First-principles data

At the PBE0 level, a zinc divacancy in IGZO (space group P2/m) (ordered alloy) (remark: v_Zn–v_Zn can rearrange into a lower defect) shows a binding energy (positive if they attract) (v_Zn(-2) + v_Zn(-1) → v_Zn–v_Zn(-3)) of -0.12 eV.